PBEsol+SOC run on Cu2MoCl6 (R-3), 2D form, 1 ML finished: WF = 5.71 eV